Calculated properties

GGA-PBEsol run on CdP2 (Pna21), neutral Cd vacancy, 24-atom cell, P-rich finished: ΔEf = 2.37 eV
GGA-PBE run on rhombohedral LaYAl2O6 (R32), neutral V_Al center, 40-atom cell, from the pure elements finished: ΔEf = 11.60 eV
AM05 run on tetragonal Li5CuO2S (P4/mmm), neutral S_Cu center, 36-atom cell, from the pure elements (remark: doubtful: it includes the strain energy of another functional's geometry) finished: ΔEf = 1.17 eV
DFT-LDA run on monoclinic W3MoS4Se4 (Pm), neutral V_Se center (site 1 of 4), 24-atom cell, from the pure elements (remark: doubtful: it includes the strain energy of another functional's geometry) finished: ΔEf = 3.11 eV
GGA-PBEsol run on tetragonal barium hafnium sulfide (I4/mcm), neutral V_S center (6-fold site), 30-atom cell, from the pure elements finished: ΔEf = 3.37 eV
GGA-PBEsol run on zinc-blende BP (F-43m), neutral P-on-B antisite, 32-atom cell, B-rich finished: ΔEf = 4.33 eV
MACE-MPA-0+D3(BJ) (machine-learned potential) run on MgZn3O4 (P3m1), neutral Zn vacancy (site 1 of 3), 32-atom cell, from the pure elements finished: ΔEf = 4.67 eV
GGA-PBEsol run on löllingite (iron diarsenide), neutral As_Fe center, 24-atom cell, Fe-rich finished: ΔEf = 4.29 eV
GGA-PBE run on schafarzikite-type NiSb2O4, neutral Ni_Sb center, 28-atom cell, from the pure elements (remark: not the ground state; doubtful) finished: ΔEf = 2.01 eV
PBE+D3(BJ) run on hexagonal ZrMoS4 (P-6m2), neutral V_S center (next to 3 Zr), 24-atom cell, from the pure elements finished: ΔEf = 2.63 eV
PET-MAD-S 1.6 (machine-learned potential) run on B2 TaW, neutral V_W center, 32-atom cell, W-rich finished: ΔEf = 2.56 eV
PW91 run on tetragonal ditungsten boride (I4/mcm), neutral O_i center, under -2% of biaxial strain in the (001) plane, 24-atom cell, W-rich (remark: doubtful: it includes the strain energy of another functional's geometry) finished: ΔEf = 1.47 eV
MACE-MPA-0 (machine-learned potential) run on cubic PtCuNi (F-43m), neutral V_Ni center, 24-atom cell, from the pure elements finished: ΔEf = 0.57 eV
MACE-MPA-0 (machine-learned potential) run on rhombohedral Pt3Te5Se (R3), neutral Pt_Te center (site 1 of 3), 36-atom cell, from the pure elements finished: ΔEf = 1.57 eV
MACE-MPA-0 (machine-learned potential) run on delta-AuSn, neutral B_i center, 32-atom cell, Au-rich finished: ΔEf = 2.39 eV
PET-MAD-S 1.6+D3(BJ) (machine-learned potential) run on monoclinic SnSiS2Se2 (C2), neutral Si_Sn center, under +3% of biaxial strain in the (001) plane ({110} on the underlying tetragonal axes), 30-atom cell, from the pure elements finished: ΔEf = -0.37 eV